Relaxed structures from a DFT study of an adatom of W on free-standing monolayer WSe2 (2H) under 2% biaxial compression

They can include metastable forms and reference structures, such as a clean host or a free molecule. Learned potentials proposed many of the starting structures, and made any amorphous part.

A slab (Se72W37, charge +1, net moment 5 μB), relaxed in HSE06:
109
Lattice="19.3288 0 0 -9.6644 16.7392 0 0 0 19" pbc="T T F"
Se 0.005 1.864 6.829
Se 3.225 1.862 6.82
Se 6.445 1.862 6.809
Se 9.667 1.862 6.805
Se 12.89 1.862 6.812
Se 16.109 1.867 6.815
Se -1.608 4.648 6.818
Se 1.617 4.648 6.817
Se 4.836 4.651 6.809
Se 8.056 4.651 6.804
Se 11.278 4.652 6.803
Se 14.499 4.652 6.809
Se -3.217 7.441 6.806
Se 0.005 7.439 6.81
Se 3.226 7.44 6.808
Se 6.447 7.441 6.805
Se 9.667 7.441 6.803
Se 12.89 7.442 6.804
Se -4.829 10.233 6.806
Se -1.606 10.232 6.807
Se 1.617 10.233 6.808
Se 4.837 10.231 6.81
Se 8.058 10.232 6.812
Se 11.278 10.231 6.81
Se -6.443 13.023 6.818
Se -3.22 13.024 6.81
Se 0.006 13.023 6.808
Se 3.233 13.026 6.817
Se 6.452 13.02 6.823
Se 9.671 13.017 6.815
Se -8.048 15.811 6.829
Se -4.831 15.815 6.817
Se -1.608 15.812 6.808
Se 1.614 15.812 6.81
Se 4.837 15.816 6.822
Se 8.054 15.81 6.854
W 0.021 0.012 8.511
W 3.231 0.007 8.51
W 6.449 0.004 8.498
W 9.667 0.004 8.494
W 12.883 0.004 8.502
W 16.087 0.033 8.517
W 1.622 2.794 8.51
W 4.84 2.794 8.5
W 8.058 2.793 8.492
W 11.276 2.794 8.493
W 14.497 2.797 8.502
W 17.712 2.792 8.512
W -3.221 5.585 8.497
W 0.005 5.581 8.501
W 3.228 5.583 8.498
W 6.448 5.582 8.492
W 9.668 5.582 8.489
W 12.886 5.583 8.491
W -4.829 8.372 8.491
W -1.607 8.372 8.493
W 1.616 8.372 8.494
W 4.837 8.37 8.494
W 8.058 8.368 8.493
W 11.278 8.368 8.491
W -6.439 11.157 8.497
W -3.218 11.162 8.493
W 0.005 11.162 8.493
W 3.227 11.161 8.497
W 6.445 11.155 8.502
W 9.671 11.156 8.502
W 8.072 13.916 8.517
W 11.274 13.943 8.512
W -4.829 13.953 8.501
W -1.606 13.952 8.494
W 1.615 13.954 8.497
W 4.843 13.956 8.51
Se 0 1.888 10.209
Se 3.24 1.87 10.195
Se 6.454 1.865 10.183
Se 9.667 1.864 10.179
Se 12.879 1.868 10.185
Se 16.094 1.886 10.206
Se -1.612 4.665 10.187
Se 1.62 4.663 10.189
Se 4.842 4.657 10.183
Se 8.059 4.653 10.178
Se 11.276 4.654 10.178
Se 14.492 4.662 10.183
Se -3.219 7.447 10.18
Se 0.004 7.446 10.181
Se 3.226 7.444 10.181
Se 6.448 7.439 10.179
Se 9.669 7.438 10.178
Se 12.889 7.442 10.177
Se -4.825 10.228 10.18
Se -1.606 10.232 10.178
Se 1.613 10.232 10.181
Se 4.832 10.224 10.184
Se 8.057 10.22 10.185
Se 11.284 10.22 10.183
Se -6.43 13.01 10.187
Se -3.214 13.019 10.181
Se 0.003 13.021 10.181
Se 3.221 13.019 10.185
Se 6.438 13.001 10.197
Se 9.681 12.995 10.206
Se -8.029 15.795 10.209
Se -4.816 15.811 10.189
Se -1.604 15.811 10.181
Se 1.606 15.812 10.184
Se 4.814 15.814 10.196
Se 8.037 15.8 10.155
W 9.271 16.518 12.197

A slab (Se72W37, net moment 6 μB), relaxed in HSE06:
109
Lattice="19.3288 0 0 -9.6644 16.7392 0 0 0 19" pbc="T T F"
Se 3.215 1.856 6.834
Se 6.437 1.857 6.823
Se 9.661 1.857 6.819
Se 12.884 1.857 6.823
Se 16.106 1.856 6.834
Se -1.615 4.641 6.831
Se 1.607 4.641 6.831
Se 4.827 4.646 6.823
Se 8.049 4.647 6.818
Se 11.272 4.647 6.818
Se 14.494 4.646 6.823
Se -3.225 7.436 6.821
Se -0.004 7.432 6.824
Se 3.217 7.436 6.821
Se 6.439 7.438 6.819
Se 9.661 7.438 6.818
Se 12.883 7.438 6.819
Se -4.837 10.228 6.821
Se -1.615 10.227 6.82
Se 1.608 10.227 6.82
Se 4.829 10.228 6.821
Se 8.051 10.229 6.823
Se 11.271 10.229 6.823
Se -6.452 13.02 6.831
Se -3.229 13.02 6.824
Se -0.004 13.018 6.82
Se 3.222 13.02 6.824
Se 6.445 13.02 6.831
Se 9.661 13.02 6.834
Se -4.842 15.81 6.831
Se -1.616 15.807 6.821
Se 1.609 15.807 6.821
Se 4.834 15.81 6.831
Se -0.004 1.847 6.86
Se -8.067 15.812 6.86
Se 8.059 15.812 6.86
W 3.225 0.003 8.525
W 6.442 -0.002 8.51
W 16.097 0.003 8.525
W 1.615 2.791 8.525
W 4.832 2.79 8.512
W 8.051 2.788 8.505
W 11.27 2.788 8.505
W 14.489 2.79 8.512
W 17.706 2.791 8.525
W -0.004 5.575 8.515
W 3.22 5.579 8.51
W 6.44 5.578 8.505
W 9.661 5.577 8.503
W 12.881 5.578 8.505
W 16.102 5.579 8.51
W -1.615 8.367 8.507
W 1.607 8.367 8.507
W 4.829 8.367 8.505
W 8.05 8.366 8.505
W 11.272 8.366 8.505
W 14.493 8.367 8.505
W -3.225 11.157 8.507
W -0.004 11.157 8.505
W 3.218 11.157 8.507
W 6.439 11.155 8.51
W 9.661 11.153 8.512
W 12.883 11.155 8.51
W -4.838 13.948 8.515
W -1.614 13.947 8.507
W 1.607 13.947 8.507
W 4.83 13.948 8.515
W 8.051 13.938 8.525
W 11.27 13.939 8.525
W -0.004 16.737 8.505
W 3.215 16.738 8.51
W 9.661 16.737 8.557
Se -0.004 1.896 10.242
Se 3.231 1.865 10.211
Se 6.445 1.86 10.195
Se 9.661 1.858 10.19
Se 12.876 1.86 10.195
Se 16.091 1.865 10.211
Se 8.052 4.648 10.189
Se 11.27 4.648 10.189
Se -1.62 4.659 10.203
Se 1.613 4.659 10.203
Se 4.833 4.652 10.195
Se 14.488 4.652 10.195
Se -3.227 7.441 10.193
Se -0.004 7.441 10.194
Se 3.219 7.441 10.193
Se 6.44 7.437 10.19
Se 9.661 7.435 10.189
Se 12.882 7.437 10.19
Se -4.834 10.224 10.193
Se -1.614 10.228 10.191
Se 1.606 10.228 10.192
Se 4.826 10.224 10.193
Se 8.049 10.221 10.195
Se 11.273 10.221 10.195
Se -6.439 13.006 10.203
Se -3.222 13.015 10.194
Se -0.004 13.016 10.192
Se 3.215 13.015 10.194
Se 6.432 13.006 10.203
Se 9.661 13.002 10.211
Se -8.024 15.788 10.242
Se -4.823 15.806 10.203
Se -1.611 15.807 10.193
Se 1.603 15.807 10.193
Se 4.816 15.806 10.203
Se 8.017 15.788 10.242
W 9.661 16.737 12.182

A slab (Se72W37, net moment 6 μB), relaxed in HSE06:
109
Lattice="19.3288 0 0 -9.6644 16.7392 0 0 0 19" pbc="T T F"
Se 3.219 1.858 6.843
Se 6.441 1.859 6.832
Se 9.665 1.859 6.827
Se 12.888 1.859 6.832
Se 16.11 1.858 6.843
Se -1.611 4.642 6.84
Se 1.611 4.642 6.84
Se 4.831 4.648 6.832
Se 8.053 4.649 6.826
Se 11.276 4.649 6.826
Se 14.498 4.648 6.832
Se -3.221 7.438 6.829
Se 0 7.434 6.833
Se 3.221 7.438 6.829
Se 6.443 7.44 6.827
Se 9.664 7.44 6.826
Se 12.886 7.44 6.827
Se -4.833 10.231 6.829
Se -1.611 10.229 6.829
Se 1.611 10.229 6.829
Se 4.833 10.231 6.829
Se 8.055 10.232 6.832
Se 11.274 10.232 6.832
Se -6.449 13.023 6.84
Se -3.226 13.022 6.833
Se 0 13.02 6.829
Se 3.226 13.022 6.833
Se 6.45 13.023 6.84
Se 9.665 13.022 6.843
Se -4.839 15.813 6.84
Se -1.612 15.809 6.829
Se 1.612 15.809 6.829
Se 4.839 15.813 6.84
Se 0 1.847 6.873
Se -8.065 15.816 6.873
Se 8.065 15.816 6.873
W 3.229 0.006 8.535
W 6.446 0 8.519
W 9.664 0 8.513
W 12.883 0 8.519
W 16.1 0.006 8.535
W 1.62 2.793 8.535
W 4.836 2.792 8.521
W 8.055 2.79 8.513
W 11.274 2.79 8.513
W 14.493 2.792 8.521
W 17.709 2.793 8.535
W -3.223 5.582 8.519
W 0 5.577 8.524
W 3.223 5.582 8.519
W 6.444 5.58 8.513
W 9.664 5.58 8.511
W 12.885 5.58 8.513
W -4.832 8.369 8.513
W -1.611 8.369 8.515
W 1.611 8.37 8.515
W 4.832 8.369 8.513
W 8.054 8.368 8.513
W 11.275 8.368 8.513
W -6.442 11.157 8.519
W -3.222 11.159 8.515
W 0 11.159 8.514
W 3.222 11.159 8.515
W 6.442 11.157 8.519
W 9.664 11.155 8.521
W -1.61 13.95 8.515
W 1.611 13.95 8.515
W 8.056 13.94 8.535
W 11.274 13.94 8.535
W -4.834 13.95 8.524
W 4.834 13.95 8.524
W 0 0 8.571
Se 3.235 1.868 10.221
Se 6.449 1.862 10.203
Se 9.665 1.86 10.199
Se 12.88 1.862 10.203
Se 16.094 1.868 10.221
Se -1.617 4.662 10.212
Se 1.617 4.662 10.212
Se 4.837 4.654 10.203
Se 8.055 4.651 10.198
Se 11.274 4.651 10.198
Se 14.492 4.654 10.203
Se -3.223 7.443 10.201
Se 0 7.443 10.202
Se 3.223 7.443 10.201
Se 6.444 7.439 10.199
Se 9.664 7.438 10.198
Se 12.885 7.439 10.199
Se -4.83 10.226 10.201
Se -1.61 10.23 10.2
Se 1.61 10.23 10.2
Se 4.83 10.226 10.201
Se 8.052 10.223 10.203
Se 11.276 10.223 10.203
Se -6.435 13.008 10.212
Se -3.219 13.018 10.202
Se 0 13.018 10.2
Se 3.219 13.018 10.202
Se 6.435 13.008 10.212
Se 9.665 13.004 10.221
Se -4.819 15.808 10.212
Se -1.607 15.809 10.201
Se 1.607 15.809 10.201
Se 4.819 15.808 10.212
Se 0 1.903 10.255
Se -8.016 15.788 10.255
Se 8.016 15.788 10.255
W 0.001 0.001 12.174

A slab (Se72W37, charge -1, net moment 5 μB), relaxed in HSE06:
109
Lattice="19.3288 0 0 -9.6644 16.7392 0 0 0 19" pbc="T T F"
Se 6.438 1.861 6.844
Se 9.665 1.86 6.835
Se 12.891 1.861 6.844
Se 4.831 4.645 6.844
Se 14.498 4.645 6.844
Se 8.054 4.65 6.834
Se 11.275 4.65 6.834
Se -3.22 7.437 6.842
Se 0 7.432 6.842
Se 3.22 7.437 6.842
Se 6.443 7.44 6.835
Se 9.665 7.439 6.834
Se 12.886 7.44 6.835
Se -4.834 10.232 6.842
Se -1.61 10.23 6.838
Se 1.611 10.23 6.838
Se 4.834 10.232 6.842
Se 8.058 10.233 6.844
Se 11.272 10.233 6.844
Se -3.228 13.024 6.842
Se 0 13.019 6.838
Se 3.229 13.024 6.842
Se -1.614 15.81 6.842
Se 1.614 15.81 6.842
Se 0 1.828 6.888
Se 3.215 1.856 6.858
Se 16.114 1.856 6.858
Se -1.608 4.632 6.86
Se 1.608 4.632 6.86
Se -6.457 13.031 6.86
Se 6.457 13.031 6.86
Se 9.665 13.028 6.858
Se -8.081 15.825 6.889
Se -4.849 15.816 6.86
Se 4.849 15.816 6.86
Se 8.082 15.826 6.888
W 6.446 0.003 8.531
W 9.665 0.002 8.523
W 12.884 0.003 8.531
W 4.836 2.792 8.534
W 8.056 2.793 8.523
W 11.273 2.793 8.523
W 14.493 2.792 8.534
W 0 5.577 8.538
W 3.226 5.581 8.531
W 6.447 5.581 8.523
W 9.665 5.58 8.52
W 12.882 5.581 8.523
W 16.104 5.581 8.531
W -4.833 8.369 8.524
W -1.608 8.371 8.526
W 1.609 8.371 8.526
W 4.834 8.369 8.524
W 8.055 8.366 8.523
W 11.274 8.366 8.523
W -3.219 11.161 8.526
W 0 11.16 8.524
W 3.219 11.161 8.526
W 6.444 11.156 8.531
W 9.665 11.155 8.534
W 12.885 11.156 8.531
W -1.61 13.947 8.526
W 1.611 13.947 8.526
W -4.834 13.951 8.538
W 4.835 13.951 8.538
W 0 0 8.615
W 3.214 0.009 8.556
W 16.116 0.008 8.556
W 1.614 2.779 8.556
W 17.715 2.779 8.556
W 8.065 13.953 8.556
W 11.264 13.952 8.556
Se 3.236 1.869 10.247
Se 6.45 1.865 10.214
Se 9.665 1.862 10.211
Se 12.879 1.865 10.215
Se 16.093 1.868 10.247
Se -1.617 4.661 10.225
Se 1.617 4.66 10.225
Se 4.84 4.653 10.215
Se 8.057 4.652 10.209
Se 11.272 4.652 10.209
Se 14.489 4.653 10.215
Se -3.223 7.444 10.211
Se 0 7.443 10.217
Se 3.223 7.444 10.211
Se 6.445 7.439 10.211
Se 9.664 7.436 10.209
Se 12.884 7.439 10.211
Se -4.829 10.227 10.211
Se -1.609 10.231 10.212
Se 1.609 10.231 10.212
Se 4.83 10.227 10.211
Se 8.055 10.221 10.215
Se 11.274 10.222 10.215
Se -6.437 13.009 10.225
Se -3.218 13.018 10.217
Se 0 13.017 10.212
Se 3.218 13.018 10.217
Se 6.437 13.009 10.224
Se 9.665 13.003 10.247
Se -4.82 15.809 10.224
Se -1.607 15.809 10.211
Se 1.607 15.809 10.211
Se 4.82 15.809 10.225
Se 0 1.91 10.308
Se -8.01 15.784 10.307
Se 8.01 15.784 10.307
W 0.001 0 12.166

A slab (Se72W37, charge -1, net moment 5 μB), relaxed in HSE06:
109
Lattice="19.3288 0 0 -9.6644 16.7392 0 0 0 19" pbc="T T F"
Se 3.214 1.855 6.909
Se 6.437 1.861 6.89
Se 9.665 1.86 6.88
Se 12.893 1.861 6.891
Se 16.116 1.856 6.911
Se -1.607 4.628 6.911
Se 1.607 4.629 6.909
Se 4.83 4.644 6.89
Se 8.054 4.65 6.878
Se 11.276 4.65 6.878
Se 14.499 4.644 6.891
Se -3.22 7.436 6.887
Se 0 7.431 6.888
Se 3.22 7.436 6.886
Se 6.443 7.44 6.878
Se 9.665 7.44 6.878
Se 12.886 7.44 6.88
Se -4.835 10.233 6.887
Se -1.611 10.23 6.883
Se 1.611 10.23 6.882
Se 4.834 10.233 6.886
Se 8.058 10.235 6.89
Se 11.271 10.235 6.89
Se -6.46 13.034 6.911
Se -3.23 13.025 6.888
Se 0 13.02 6.883
Se 3.23 13.025 6.888
Se 6.459 13.033 6.909
Se 9.665 13.029 6.908
Se -4.853 15.817 6.911
Se -1.615 15.81 6.887
Se 1.615 15.81 6.887
Se 4.853 15.818 6.911
Se 0 1.82 6.957
Se -8.089 15.83 6.954
Se 8.088 15.83 6.957
W 3.215 0.012 8.611
W 6.447 0.004 8.578
W 9.664 0.002 8.568
W 12.882 0.003 8.578
W 16.112 0.013 8.613
W 1.62 2.781 8.61
W 4.836 2.792 8.582
W 8.057 2.793 8.567
W 11.272 2.794 8.568
W 14.493 2.792 8.584
W 17.71 2.78 8.613
W 0 5.579 8.587
W 3.226 5.582 8.576
W 6.447 5.581 8.567
W 9.665 5.58 8.564
W 12.882 5.581 8.568
W 16.103 5.582 8.578
W -4.833 8.369 8.568
W -1.609 8.371 8.571
W 1.609 8.372 8.57
W 4.834 8.369 8.567
W 8.055 8.365 8.567
W 11.274 8.366 8.567
W -3.219 11.161 8.571
W 0 11.16 8.568
W 3.219 11.161 8.57
W 6.444 11.155 8.576
W 9.665 11.155 8.582
W 12.885 11.155 8.578
W -1.611 13.947 8.571
W 1.611 13.947 8.571
W 8.066 13.946 8.61
W 11.262 13.95 8.611
W -4.834 13.951 8.588
W 4.834 13.95 8.587
W 0.001 0 8.692
Se 3.241 1.872 10.302
Se 6.452 1.866 10.261
Se 9.664 1.862 10.255
Se 12.877 1.865 10.262
Se 16.088 1.872 10.303
Se -1.619 4.667 10.275
Se 1.62 4.667 10.274
Se 4.841 4.656 10.26
Se 8.058 4.652 10.253
Se 11.271 4.653 10.254
Se 14.488 4.656 10.261
Se -3.223 7.446 10.256
Se 0 7.447 10.263
Se 3.223 7.445 10.255
Se 6.444 7.439 10.255
Se 9.664 7.435 10.253
Se 12.884 7.439 10.255
Se -4.829 10.226 10.256
Se -1.609 10.231 10.256
Se 1.609 10.231 10.256
Se 4.829 10.226 10.255
Se 8.054 10.219 10.26
Se 11.275 10.219 10.261
Se -6.434 13.004 10.274
Se -3.216 13.017 10.264
Se 0 13.017 10.256
Se 3.216 13.016 10.263
Se 6.433 13.004 10.274
Se 9.664 12.997 10.302
Se -4.814 15.809 10.275
Se -1.606 15.808 10.256
Se 1.605 15.808 10.256
Se 4.813 15.808 10.275
Se 0.001 1.938 10.374
Se -7.989 15.773 10.375
Se 7.987 15.77 10.373
W -0.001 0.001 12.122

A slab (Se72W37, charge +1, net moment 5 μB), relaxed in r2SCAN+rVV10:
109
Lattice="19.3992 0 0 -9.6996 16.8002 0 0 0 19" pbc="T T F"
Se -0.001 1.862 6.895
Se 3.231 1.865 6.877
Se 6.463 1.866 6.864
Se 9.697 1.866 6.858
Se 12.932 1.867 6.866
Se 16.163 1.87 6.87
Se -1.619 4.661 6.872
Se 1.617 4.659 6.872
Se 4.847 4.663 6.864
Se 8.08 4.665 6.856
Se 11.313 4.665 6.855
Se 14.547 4.665 6.863
Se -3.234 7.465 6.858
Se 0 7.462 6.863
Se 3.232 7.464 6.861
Se 6.465 7.465 6.858
Se 9.697 7.465 6.855
Se 12.931 7.466 6.855
Se -4.852 10.267 6.858
Se -1.617 10.267 6.859
Se 1.619 10.268 6.861
Se 4.85 10.266 6.863
Se 8.082 10.266 6.865
Se 11.313 10.265 6.863
Se -6.473 13.067 6.873
Se -3.238 13.07 6.864
Se 0.002 13.068 6.861
Se 3.242 13.072 6.873
Se 6.474 13.067 6.88
Se 9.701 13.062 6.87
Se -8.088 15.868 6.896
Se -4.856 15.871 6.873
Se -1.619 15.867 6.862
Se 1.617 15.867 6.864
Se 4.854 15.873 6.881
Se 8.083 15.866 6.915
W 8.082 2.8 8.549
W 11.312 2.802 8.549
W 6.466 5.599 8.549
W 9.697 5.599 8.546
W 12.927 5.601 8.547
W -1.618 8.399 8.549
W 8.082 8.395 8.549
W 11.314 8.395 8.547
W 14.547 8.399 8.547
W -3.235 11.199 8.549
W 0 11.2 8.549
W 0.011 0.006 8.583
W 3.239 0.006 8.573
W 6.468 0.001 8.556
W 9.697 0.001 8.551
W 12.925 0.003 8.56
W 16.145 0.035 8.578
W 1.625 2.802 8.572
W 4.853 2.802 8.56
W 14.544 2.805 8.561
W 17.767 2.801 8.572
W 0 5.598 8.559
W 3.235 5.6 8.556
W 16.16 5.603 8.554
W 1.617 8.4 8.551
W 4.85 8.397 8.551
W 3.235 11.199 8.555
W 6.465 11.191 8.56
W 9.7 11.192 8.561
W 12.932 11.193 8.554
W -4.852 14.001 8.559
W -1.617 14.001 8.551
W 1.616 14.002 8.555
W 4.858 14.004 8.57
W 8.103 13.963 8.579
W 11.309 13.985 8.573
Se 6.474 1.868 10.245
Se 9.697 1.868 10.24
Se 12.92 1.873 10.246
Se 4.855 4.672 10.245
Se 8.084 4.667 10.238
Se 11.311 4.669 10.238
Se 14.539 4.678 10.243
Se -3.237 7.472 10.24
Se -0.002 7.471 10.242
Se 3.233 7.469 10.242
Se 6.466 7.463 10.24
Se 9.699 7.461 10.238
Se 12.931 7.466 10.237
Se -4.847 10.262 10.24
Se -1.617 10.267 10.238
Se 1.614 10.266 10.241
Se 4.845 10.258 10.245
Se 8.081 10.251 10.247
Se 11.32 10.252 10.243
Se -3.23 13.063 10.242
Se -0.002 13.065 10.241
Se 3.229 13.064 10.247
Se 8.045 15.845 10.24
Se -1.614 15.866 10.242
Se 1.607 15.867 10.245
Se -0.008 1.907 10.285
Se 3.248 1.875 10.262
Se 16.146 1.893 10.273
Se -1.626 4.683 10.25
Se 1.622 4.68 10.252
Se 6.459 13.043 10.259
Se 9.712 13.035 10.273
Se -6.457 13.05 10.251
Se -8.052 15.84 10.285
Se -4.836 15.864 10.252
Se 4.826 15.872 10.259
W 9.433 16.642 12.145

A slab (Se72W37, charge +1, net moment 5 μB), relaxed in rev-vdW-DF2:
109
Lattice="19.4298 0 0 -9.7149 16.8267 0 0 0 19" pbc="T T F"
Se 9.712 1.87 7.049
Se 8.092 4.672 7.047
Se 11.332 4.672 7.047
Se 6.475 7.476 7.049
Se 9.712 7.478 7.047
Se 12.949 7.476 7.049
Se 3.229 1.864 7.098
Se 6.466 1.87 7.065
Se 12.959 1.87 7.065
Se 16.196 1.864 7.098
Se -1.62 4.653 7.088
Se 1.615 4.653 7.088
Se 4.853 4.664 7.065
Se 14.572 4.664 7.065
Se -3.241 7.472 7.053
Se -0.003 7.462 7.064
Se 3.236 7.472 7.053
Se -4.865 10.284 7.053
Se -1.624 10.28 7.05
Se 1.618 10.28 7.05
Se 4.859 10.284 7.053
Se 8.099 10.287 7.065
Se 11.325 10.287 7.065
Se -6.495 13.097 7.088
Se -3.254 13.093 7.064
Se -0.003 13.088 7.05
Se 3.248 13.093 7.064
Se 6.49 13.097 7.088
Se 9.712 13.094 7.098
Se -4.878 15.899 7.088
Se -1.626 15.893 7.053
Se 1.621 15.893 7.053
Se 4.872 15.899 7.088
Se -0.003 1.832 7.187
Se -8.13 15.909 7.187
Se 8.125 15.908 7.186
W 3.26 0.022 8.827
W 6.484 0.002 8.773
W 9.712 0.001 8.757
W 12.941 0.002 8.773
W 16.164 0.022 8.827
W 1.649 2.813 8.827
W 4.86 2.806 8.789
W 8.097 2.806 8.759
W 11.328 2.806 8.759
W 14.565 2.806 8.789
W 17.776 2.813 8.827
W -0.003 5.603 8.789
W 3.243 5.614 8.773
W 6.479 5.609 8.759
W 9.712 5.607 8.753
W 12.946 5.609 8.759
W 16.181 5.614 8.773
W -1.624 8.412 8.76
W 1.619 8.412 8.76
W 4.857 8.411 8.757
W 8.094 8.407 8.759
W 11.33 8.407 8.759
W 14.568 8.411 8.756
W -3.242 11.214 8.76
W -0.003 11.216 8.755
W 3.236 11.214 8.76
W 6.472 11.206 8.773
W 9.712 11.21 8.789
W 12.952 11.206 8.773
W -4.864 14.023 8.789
W -1.621 14.022 8.76
W 1.615 14.022 8.76
W 4.858 14.023 8.789
W 8.101 13.988 8.827
W 11.324 13.988 8.827
W 9.712 16.825 8.929
Se 3.269 1.888 10.534
Se 6.495 1.873 10.48
Se 9.712 1.87 10.465
Se 12.929 1.873 10.48
Se 16.155 1.888 10.533
Se -1.644 4.718 10.503
Se 1.638 4.718 10.503
Se 4.87 4.688 10.48
Se 8.099 4.676 10.464
Se 11.326 4.676 10.464
Se 14.554 4.688 10.479
Se -3.246 7.49 10.47
Se -0.003 7.492 10.474
Se 3.241 7.49 10.47
Se 6.475 7.476 10.465
Se 9.712 7.471 10.464
Se 12.949 7.476 10.465
Se -4.852 10.27 10.47
Se -1.619 10.283 10.464
Se 1.614 10.283 10.464
Se 4.846 10.27 10.47
Se 8.087 10.26 10.48
Se 11.337 10.26 10.479
Se -6.451 13.044 10.503
Se 6.446 13.044 10.503
Se 9.712 13.047 10.533
Se -3.228 13.078 10.474
Se -0.003 13.083 10.464
Se 3.223 13.078 10.474
Se -4.81 15.887 10.503
Se -1.608 15.888 10.47
Se 1.603 15.888 10.47
Se 4.804 15.887 10.503
Se -0.003 2.045 10.606
Se -7.945 15.802 10.606
Se 7.938 15.801 10.606
W 9.71 16.824 11.953

A slab (Se72W37, net moment 6 μB), relaxed in r2SCAN+rVV10:
109
Lattice="19.3992 0 0 -9.6996 16.8002 0 0 0 19" pbc="T T F"
Se 3.229 1.864 6.937
Se 6.462 1.866 6.919
Se 9.7 1.867 6.911
Se 12.937 1.867 6.919
Se 16.17 1.864 6.936
Se -1.616 4.657 6.931
Se 1.616 4.657 6.931
Se 4.847 4.663 6.919
Se 8.082 4.666 6.911
Se 11.317 4.666 6.911
Se 14.552 4.663 6.919
Se -3.232 7.465 6.915
Se 0 7.46 6.92
Se 3.233 7.465 6.915
Se 6.466 7.467 6.911
Se 9.7 7.468 6.911
Se 12.933 7.467 6.911
Se -4.851 10.269 6.915
Se -1.617 10.267 6.914
Se 1.617 10.267 6.914
Se 4.852 10.269 6.915
Se 8.085 10.271 6.919
Se 11.315 10.271 6.919
Se -6.475 13.073 6.931
Se -3.24 13.071 6.92
Se 0 13.068 6.914
Se 3.24 13.071 6.92
Se 6.475 13.072 6.931
Se 9.7 13.072 6.937
Se -4.859 15.872 6.931
Se -1.619 15.868 6.915
Se 1.619 15.868 6.915
Se 4.859 15.872 6.931
Se 0 1.846 6.985
Se -8.101 15.877 6.986
Se 8.101 15.877 6.985
W 3.246 0.009 8.637
W 6.471 0.001 8.61
W 9.7 0.001 8.602
W 12.929 0.001 8.61
W 16.153 0.009 8.637
W 1.631 2.807 8.637
W 4.854 2.803 8.615
W 8.085 2.801 8.602
W 11.315 2.801 8.602
W 14.545 2.803 8.615
W 17.768 2.807 8.637
W -3.236 5.604 8.61
W 0 5.598 8.618
W 3.236 5.604 8.61
W 6.468 5.601 8.602
W 9.7 5.6 8.599
W 12.932 5.601 8.602
W -4.85 8.4 8.602
W -1.617 8.401 8.604
W 1.618 8.401 8.604
W 4.85 8.4 8.602
W 8.083 8.399 8.602
W 11.316 8.399 8.602
W -6.465 11.196 8.61
W -3.233 11.199 8.604
W 0 11.2 8.602
W 3.233 11.199 8.604
W 6.465 11.196 8.61
W 9.7 11.196 8.615
W -4.851 14.001 8.618
W -1.616 14.001 8.604
W 1.616 14.001 8.604
W 4.852 14.001 8.618
W 8.084 13.985 8.637
W 11.315 13.985 8.637
W 0 0 8.694
Se 3.252 1.878 10.326
Se 6.476 1.87 10.298
Se 9.7 1.868 10.291
Se 12.923 1.87 10.298
Se 16.147 1.878 10.325
Se -1.626 4.688 10.312
Se 1.626 4.688 10.313
Se 4.857 4.674 10.298
Se 8.086 4.668 10.29
Se 11.314 4.668 10.29
Se 14.542 4.674 10.298
Se -3.235 7.473 10.295
Se 0 7.474 10.297
Se 3.236 7.473 10.295
Se 6.467 7.466 10.291
Se 9.7 7.464 10.29
Se 12.932 7.466 10.291
Se -4.846 10.262 10.295
Se -1.615 10.268 10.292
Se 1.616 10.268 10.292
Se 4.846 10.262 10.295
Se 8.081 10.257 10.298
Se 11.319 10.257 10.298
Se -6.453 13.048 10.313
Se 6.453 13.048 10.313
Se 9.7 13.045 10.325
Se -3.227 13.064 10.297
Se 0 13.066 10.292
Se 3.228 13.064 10.297
Se -4.827 15.865 10.313
Se -1.61 15.866 10.295
Se 1.611 15.866 10.295
Se 4.827 15.865 10.312
Se 0 1.949 10.377
Se -8.012 15.826 10.378
Se 8.012 15.826 10.378
W 0 0 12.09
